DFT results

| Formula | Space group | Theory | Volume [Å³/atom] |
|---|---|---|---|
| Rb8Rh3O8 | C2/m, monoclinic | r2SCAN+rVV10 | 23 |
| KHgCdCl5 | C2/c, monoclinic | r2SCAN+rVV10 | 28 |
| Rb2HgZn2Se4 | C2/m, monoclinic | r2SCAN+rVV10 | 27 |
| HfTi2Ni3PdAs4 | Pm, monoclinic | r2SCAN | 15 |
| LaAg2Au2 | C2/m, monoclinic | r2SCAN | 22 |
| ScPt2Ge | P63/mmc, hexagonal | r2SCAN | 17 |
| K3Ca2IrO6 | C2/m, monoclinic | r2SCAN | 15 |
| Ta8Al7 | P42/mnm, tetragonal | r2SCAN | 17 |
| FrTl(SO4)2 | R-3 | r2SCAN | 17 |
| ordered K1.5Na0.5TlCl3 | C2/m, monoclinic | r2SCAN+rVV10 | 30 |
| Y4SnGeN | Cmcm, orthorhombic | r2SCAN | 24 |
| Ta5Nb4In2 | C2/m, monoclinic | r2SCAN | 19 |
| SrCdGe | Pnma | r2SCAN | 26 |
| La10Sn3Sb3 | P-62m, hexagonal | r2SCAN | 34 |
| TlH2PO3Se | Cm, monoclinic | r2SCAN | 16 |
| BaBe13 | Fm-3c | r2SCAN | 11 |